Q: What does HSE06@PBE give for a two-dimensional (2D) nanosheet of Ga2TeSe (remark: doubtful)?
A: The ionization energy is 5.82 eV.

Q: What does r2SCAN meta-GGA give for a sheet of SnZnSe2 (R3m) (1 layer) (remark: doubtful)?
A: The ionization energy is 6.46 eV.

Q: What does PBE+D3 give for a Na6SbBi(11-20) slab (P-6m2) (t_film = 10.9 Å)?
A: The ionization energy is 2.99 eV.

Q: What does HSE06@PBE give for a two-dimensional (2D) nanosheet of AsSbSe2Te (R3m) (2-layer-thick film) (remark: doubtful)?
A: The ionization energy is 5.30 eV.

Task: estimate the DFT (PBEsol) result for the (001) surface of KNaTe (Pnma) (4.7 Å film).
Answer: ionization energy 3.22 eV

Task: estimate the DFT (PBEsol) result for a Zn2CdMgO4(11-20) slab (P3m1) (t_film = 8.3 Å).
Answer: ionization energy 5.86 eV

Q: What does PBE0@PBE give for a LiSbF2Br2(100) slab (Pmn2_1) (t_film = 3.9 Å)?
A: The ionization energy is 7.85 eV.

Task: estimate the PBE+D4 result for a sheet of Ga2TeS (remark: doubtful).
Answer: ionization energy 5.63 eV